First-principles data

r2SCAN run on K2CoF2Br2 [C2/m], +1% biaxial strain in the (001) plane finished: largest spin moment on one atom = 2.560 μB, energy relative to the unstrained cell = 0.688 meV/atom, mean in-plane stress, positive in tension = 0.482 GPa
PBEsol+SOC run on SrCuF4 [I4/mcm] finished: largest spin moment on one atom = 0.690 μB, largest orbital moment on one atom, in size = 0.040 μB
r2SCAN run on orthorhombic iron tetrafluoride [Cmmm] (remark: not the ground state) finished: largest spin moment on one atom = 3.191 μB
r2SCAN run on hexagonal Cd₂MnS₃ [P6₃mc] (remark: not the ground state) finished: largest spin moment on one atom = 4.435 μB
TASK run on Li3CeBi2 [P-3m1], +1.5% biaxial strain in the (10-10) plane, other dimensions held finished: largest spin moment on one atom = 0.965 μB
BEEF-vdW run on cubic Cs₂KMoF₆ [Fm3̄m] finished: largest spin moment on one atom = 2.576 μB
HSE06 run on monoclinic gadolinium pyrosilicate [C2/m], ε_biax = +1.5% in the (100) plane, all other strains zero finished: largest spin moment on one atom = 6.941 μB, energy relative to the unstrained cell = 5.475 meV/atom, mean in-plane stress, positive in tension = 4.237 GPa
SCAN+rVV10 run on monoclinic Fr₂MnCdBrCl₅ [Cm] finished: largest spin moment on one atom = 4.523 μB